Computed values

La2MgIr3Sb4 (space group P-4m2, no. 115) / DFT (r2SCAN) / ρ: 9.99 g/cm^3
Sc3Co2Ni7 (space group R-3m) / DFT (r2SCAN) / ρ: 7.08 g/cm^3
SrMg2Ti2O7 (space group Imm2, no. 44) / DFT (r2SCAN) / ρ: 4.29 g/cm^3
YbRh2 (space group Fd-3m, no. 227) / DFT (r2SCAN) / ρ: 12.1 g/cm^3